We ran B3LYP-D4/C-PCM on the first transition state in the aqueous cleavage of the Si-Si bond of SiH3-SiH3 (a cluster model of silicon) by HF2⁻ (3 further explicit waters, etchant at 1 mol/L, associative path; at this point: Si-F forms and 2 H transfers) and found that its Si–Si distance to the leaving group is 2.406 Å, its imaginary frequency (absolute value) is 144 cm-1, its d(Si–F) of the forming bond is 2.125 Å and its angle between the incoming and leaving groups at the reaction center is 178 °. We ran B3LYP-D4/C-PCM on the first transition state in the aqueous oxidation of the Si-Si bond of Si(SiH3)(OH)2-SiH3 (a cluster model of silicon) by H2O2 with NH3 (3 further explicit waters, etchant at 1 mol/L, its parts already together, multistep oxidation; at this point: Si-O forms) and found that its Si–Si distance to the leaving group is 2.353 Å, its imaginary frequency (absolute value) is 76 cm-1, its d(Si–O) of the forming bond is 2.374 Å and its angle between the incoming and leaving groups at the reaction center is 83 °. When the first transition state in the aqueous cleavage of the Si-Si bond of SiH2(OH)-SiH2OH (a cluster model of silicon) by water (3 further explicit waters, in pure water, associative path; at this point: Si-O forms and 2 H transfers) is calculated with B3LYP-D4/C-PCM, the Si–Si distance to the leaving group is 2.352 Å, the imaginary frequency (absolute value) is 711 cm-1, the d(Si–O) of the forming bond is 1.852 Å and the angle between the incoming and leaving groups at the reaction center is 96 °. We ran B3LYP-D4/C-PCM on the second transition state in the aqueous cleavage of the Si-Si bond of SiH-Si at a corner of a ten-atom cage cut from silicon and capped with H, as on a (111) face (a cluster model of silicon) by HF (3 further explicit waters, etchant at 1 mol/L, associative path; at this point: Si-Si breaks and H transfer) and found that its Si–Si distance to the leaving group is 3.553 Å and its imaginary frequency (absolute value) is 118 cm-1. We ran B3LYP-D4/C-PCM on the first intermediate in the aqueous cleavage of the Si-Si bond of Si(GeH3)(SiH3)(OH)-SiH3 (a cluster model of SiGe) by OH⁻ (3 further explicit waters, etchant at 1 mol/L, associative path; at this point: adduct) and found that its Si–Si distance to the leaving group is 2.346 Å. We ran B3LYP-D4/C-PCM on the first transition state in the aqueous oxidation of the Si-Si bond of SiHF2-SiH3 (a cluster model of silicon) by peracetic acid (3 further explicit waters, etchant at 1 mol/L, multistep oxidation; at this point: Si-O forms and H transfer) and found that its Si–Si distance to the leaving group is 2.348 Å, its imaginary frequency (absolute value) is 367 cm-1, its d(Si–O) of the forming bond is 2.068 Å and its angle between the incoming and leaving groups at the reaction center is 90 °. We ran B3LYP-D4/C-PCM on aqueous SiH(OH)2-SiH3 (before any attack on the bond shown by the dash) and found that its Si–Si distance to the leaving group is 2.342 Å. We ran B3LYP-D4/C-PCM on the first transition state in the aqueous oxidation of the Si-Si bond of SiH2(OH)-SiH2OH (a cluster model of silicon) by HO2⁻ (3 further explicit waters, etchant at 1 mol/L, multistep oxidation; at this point: Si-O forms) and found that its Si–Si distance to the leaving group is 2.347 Å, its imaginary frequency (absolute value) is 64 cm-1, its d(Si–O) of the forming bond is 2.389 Å and its angle between the incoming and leaving groups at the reaction center is 81 °. When the second intermediate in the aqueous cleavage of the Si-Si bond of SiH(GeH3)2-SiH3 (a cluster model of SiGe) by F⁻ (3 further explicit waters, etchant at 1 mol/L, associative path; at this point: with the bond broken and a new group on the center) is calculated with B3LYP-D4/C-PCM, the Si–Si distance to the leaving group is 5.142 Å, the new Si–F bond length is 1.682 Å and the entering group–reaction centre–leaving group bond angle is 150 °. When the first transition state in the aqueous oxidation of the Si-Si bond of Si(GeH3)(SiH3)(OH)-SiH3 (a cluster model of SiGe) by H2O2 (3 further explicit waters, etchant at 1 mol/L, multistep oxidation; at this point: Si-O forms and H transfer) is calculated with B3LYP-D4/C-PCM, the Si–Si distance to the leaving group is 2.355 Å, the imaginary frequency (absolute value) is 368 cm-1, the d(Si–O) of the forming bond is 2.003 Å and the angle between the incoming and leaving groups at the reaction center is 86 °. When the third transition state in the aqueous cleavage of the Si-Si bond of Si(OH)3-SiH3 (a cluster model of silicon) by F⁻ (6 further explicit waters, etchant at 1 mol/L, associative path; at this point: H transfer) is calculated with B3LYP-D4/C-PCM, the Si–Si distance to the leaving group is 4.155 Å and the imaginary frequency (absolute value) is 912 cm-1. When the third transition state in the aqueous cleavage of the Si-Si bond of SiH2-Si on an edge of a ten-atom cage cut from silicon and capped with H, as on a (100) face (a cluster model of silicon) by OH⁻ (3 further explicit waters, etchant at 1 mol/L, associative path; at this point: H transfer) is calculated with B3LYP-D4/C-PCM, the Si–Si distance to the leaving group is 4.179 Å and the imaginary frequency (absolute value) is 1403 cm-1.